Simulation summary

Compound  System  Method  Remark  ¹¹⁵In quadrupolar coupling constant C_Q [MHz]  Quadrupolar asymmetry
amorphous In-Ga oxide (In:Ga = 1:1)  In atom (bonded to 5 O at 2.06 to 2.23 Å), defect-free, quenched sample 6  r2SCAN meta-GGA  such values missed their lab check, which had only other elements; a learned potential made the glass  352  0.25